Simulation summary

Formula	Symmetry	System	Theory	Result
Mn2Co3Zn	P-3m1	-	BEEF-vdW	formation energy 0.0 eV/atom
LuVPO	Pmma	on the lattice of LuVAsO	PBEsol+DMFT	calculated band gap Eg 0.7 eV
Pt8Sn	I4/mmm	-	PBEsol	atomic volume 15 A^3/atom
AgCo8	I4/mmm	-	r²SCAN	magnetic moment per atom 1.6 μB per atom